Calculated properties

At the DFT-r2SCAN level, the (013) face of V2Cu (space group No. 71) shows a γ_surf of 2.21 J/m2.

According to DFT-r2SCAN, the (10-14) face of Sc2SbS (space group No. 166) has a γ_surf of 0.50 J/m2.

According to r2SCAN+rVV10, Al2Te4O11 (space group No. 14) has a B0 of 66 GPa.

According to r2SCAN+rVV10, KIn5Se8 (space group C2/m) has a theoretical energy band gap of 1.12 eV.

According to DFT-r2SCAN, the (100) face of chalcopyrite cadmium germanium arsenide (remark: on (100), C nearest to Cd, O to Ge) has a r2SCAN CO2(g) dissociative chemisorption barrier of 1.017 eV.

At the r2SCAN+U+rVV10 level, Bi2CoO3(SO4) (space group No. 57) shows a ρ of 6.90 g/cc and a ΔE vs. competing phases of 2 meV per atom.

According to r2SCAN, of the electrons alone, at long wavelengths, CaZrV2O8 (space group No. 119) has a Δn of 0.225 and an index of refraction of 2.096.

According to r2SCAN+rVV10, Cd11Zn4HfTe16 (space group No. 121) has a ΔHf of -0.46 eV/atom.

According to DFT-HSE06, SrCu2GeSe4 (space group Ama2) has a V/N of 24.2 Å³ per atom.

At the r2SCAN+rVV10 level, potassium uranate (space group No. 139) (no spin) shows a theoretical energy band gap of 2.24 eV.

At the GW (G0W0@r2SCAN) level, NaCa4B3N6 (space group No. 229) (start: r²SCAN) shows a theoretical energy band gap of 3.98 eV.

According to DFT-r2SCAN, Fe3GaAl2 (space group No. 194) has a V/N of 13.3 Å³ per atom.

According to DFT-r2SCAN, PrPt5 (space group No. 191) (remark: 4f moments left out) has a net spin moment of 0.00 μB per atom.

According to PET-MAD, on structures that it relaxed and DFT didn't, the (10-10) face of Zr2Fe12P7 (space group No. 174) (remark: on the Fe2P side of (10−10), next to Fe) has a H2 dissociation barrier from the adsorbed state, with energies and relaxed structures from a machine-learned interatomic potential of 0.01 eV, an energy of the H2 dissociation transition state, optimised and evaluated with a machine-learned interatomic potential of -1.02 eV and a H2 dissociation final-state energy EFS (adjacent fragments, ML potential energies and geometries) of -1.46 eV.

According to a search for surface states (r2SCAN), Ag2InBSe4 (space group I-4) has a theoretical in-gap extent of unoccupied surface states below the bulk CBM of 0.00 eV, a theoretical band gap narrowing due to occupied surface states of 0.00 eV and a theoretical portion of the bandgap spanned by surface states of 0.00 eV.

At the DFT-r2SCAN level, LiCu3S3 (space group No. 148) shows a ΔHf of -0.51 eV/atom.

According to learned potential, on a structure that it relaxed and DFT didn't, the (10-1) surface of Nb2S3 (space group P21/m) has a ΔE_H* (MLFF energy and relaxation, not DFT-relaxed) of 0.53 eV.

According to DFT-r2SCAN, Ca7W4O19 (space group No. 12) has a V/N of 12.1 Å³ per atom.

At the PBE0 level, Ti3GeO8 (space group No. 10) shows a V/N of 10.1 Å³ per atom.

At the DFT-HSE06 level, PbY2Te4 (space group No. 10) shows a theoretical smallest direct band-gap energy Eg,dir of 1.74 eV and a theoretical fundamental gap including spin–orbit effects of 1.33 eV.

According to DFT-HSE06, MgCdZn2Te4 (space group I-4) has a theoretical energy band gap of 2.25 eV.

At the DFT-r2SCAN level, ScFeAl (space group No. 63) shows a V/N of 16.2 Å³ per atom.

According to DFT-r2SCAN, TmPd2Si (space group No. 62) has a ρ of 9.98 g/cc, a ΔE vs. competing phases of -9 meV per atom and an electronic density of states at the Fermi level N(EF) of 0.31 per eV per atom.

According to DFT-r2SCAN, the (0001) face of SrAcIn (space group No. 194) has a γ_surf of 0.68 J/m2.